DFT results

ordered IrBiTe₀.₂₅S₀.₇₅ (R3)
functional: MS-B86bl
V/N: 20.5 Å³ per atom

Cu2SiSe3 (P21/c)
functional: DFT (PBEsol)
calculated band-gap energy: 0.71 eV

scandium sesquisulfide (Fddd)
functional: DFT (r2SCAN)
remark: doubtful
me*: 0.48 m₀

PtCo₄Fe₅ (P4/mmm), +1.2% uniaxial strain along [001]
functional: DFT (PBEsol)
magnetic moment per atom: 2.08 μ_B/atom

FeCo4Sn5 (P4/mmm), on the lattice of FeCo4Ga5
functional: DFT (r2SCAN)
average nearest-neighbor distance: 2.488 Å
average nearest-neighbor distance at the 8-coordinate Sn site: 2.490 Å

Pt₂CoFe₃ (C2/m)
functional: PBEsol+DMFT
maximum PM-phase persistent d-shell moment: 2.324 Bohr magnetons
largest instantaneous d-shell moment m_inst: 2.657 Bohr magnetons

epsilon1-copper germanide, -1% biaxial strain in the (001) plane
functional: DFT (r2SCAN)
V/N: 12.3 Å³ per atom

Pb₄Ni₃Pt₂ (P3m1)
functional: HSEsol
D(E) averaged from about 0.2 eV below to about 0.2 eV above EF: 0.357 states/eV per atom

NiPt₂Co (P4/mmm)
functional: PBEsol+SOC
D(E) averaged from about 0.2 eV below to about 0.2 eV above EF: 1.230 states/eV per atom
maximum site-projected spin moment: 1.828 Bohr magnetons
largest single-atom μ_orb (magnitude): 0.066 Bohr magnetons

Ni₄Zr₃Ge₂Si₂ (Immm), +1% biaxial strain in the (010) plane
functional: hybrid DFT (HSE06)
V/N: 14.6 Å³ per atom

SnCoMnHf (F-43m)
functional: r2SCAN+rVV10
enthalpy of formation: -0.16 eV/atom

ordered Al₀.₅In₀.₅S (R-3m)
functional: PET-MAD-S 1.6 (machine-learned potential)
V/N: 20.3 Å³ per atom

ilmenite nickel(II) titanate, at 8 GPa
functional: DFT (PBEsol)
remark: doubtful
me*: 1.99 m₀

Au₅AgPd₂Hf₄ (I4mm), I4mm order with 50% unlike pairs
functional: DFT (PBEsol)
calculated band-gap energy: 0.00 eV

Y₄Sr₄Ba (I4/mmm)
functional: DFT (PBEsol)
K0: 21 GPa

V₃MoO₈ (P2/m)
functional: DFT (LDA)
D(E) averaged from about 0.4 eV below to about 0.4 eV above EF: 0.648 states/eV per atom
spin polarisation of the electronic states near the Fermi level: 25.18 %
maximum site-projected spin moment: 0.805 Bohr magnetons

Zn₇Se₆Te (R3m)
functional: MACE-MPA-0 (machine-learned potential)
single-crystal elastic constant C44: 20.91 GPa
ν_VRH: 0.304
isotropic aggregate VP: 4.103 km/s
transverse acoustic velocity vT in polycrystalline form: 2.175 km/s
Debye temperature from elastic constants: 249.0 K

Ni₇Co₂MoW₂ (C2/m), -4.5% biaxial strain in the (010) plane
functional: DFT (r2SCAN)
V/N: 11.3 Å³ per atom

CsCl-type InRh (Pm-3m), +1.5% biaxial strain in the (001) plane
functional: DFT (LDA)
D(E) averaged from about 0.2 eV below to about 0.2 eV above EF: 0.549 states/eV per atom
Fermi-surface average of vF: 4.007 10⁵ m/s

La₂MgTe₄ (R-3m)
functional: optPBE-vdW
enthalpy of formation: -1.31 eV/atom

SrCaPd2O6 (Amm2), -2.4% uniaxial strain along [010], other dimensions held
functional: DFT (PBEsol)
remark: doubtful
me*: 1.49 m₀

MoW₄Ge₃ (I4/mcm)
functional: DFT (r2SCAN)
single-crystal elastic constant C33: 382.2 GPa
single-crystal elastic constant C44: 90.10 GPa
ν_VRH: 0.320
isotropic aggregate VP: 5.197 km/s
transverse acoustic velocity vT in polycrystalline form: 2.672 km/s
Debye temperature from elastic constants: 360.8 K

W₅MoNb (Cm), +1.5% biaxial strain in the (001) plane
functional: DFT (r2SCAN)
calculated band-gap energy: 0.00 eV

TaCsN₂O₈ (C2/m)
functional: SevenNet-l3i5+D3(BJ) (machine-learned potential)
remark: without LO-TO splitting
highest Γ-point phonon frequency: 1316 1/cm

cubic Laves phase PbAu₂
functional: EAM (force field)
remark: without LO-TO splitting
highest Γ-point phonon frequency: 128 1/cm

NpSi (P2₁/m), +1.5% biaxial strain in the (100) plane
functional: PBEsol+SOC
magnetic moment per atom: 0.00 μ_B/atom

HgCu₂SiS₂TeSe (P1)
functional: hybrid DFT (HSE06)
calculated min. direct gap: 1.178 eV

SbSeBr (P3m1), P3m1 order with 12% unlike pairs
functional: rSCAN
calculated band-gap energy: 0.00 eV
expt.: SbSeBr (Pnma): band gap 1.92 eV (single crystal, photoconductivity spectrum)

C₁₂H₁₄N₄O₆Zn (P-1), at 0.5 GPa
functional: r2SCAN+D3(BJ)
remark: doubtful
mh* (harmonic average over directions): 2.661 m₀

NaSeO₄ (P-1)
functional: hybrid DFT (HSE06)
strong-absorption edge at α = 10 × 10⁴ cm⁻¹: 6.513 eV
589 nm reflectivity: 5.480 %
n(589 nm): 1.611
589 nm extinction coefficient: 0.000
n(193 nm): 2.013
193 nm extinction coefficient: 0.111

InHgCsCl₆ (P312)
functional: PET-OMat-S (machine-learned potential)
single-crystal elastic constant C44: 4.84 GPa
ν_VRH: 0.362
isotropic aggregate VP: 2.359 km/s
transverse acoustic velocity vT in polycrystalline form: 1.098 km/s
Debye temperature from elastic constants: 111.7 K

Pt2Pd3 (I4/mmm)
functional: DFT (r2SCAN)
frequency of the lowest Γ-point optical mode (negative values denote imaginary frequencies): 65.12 1/cm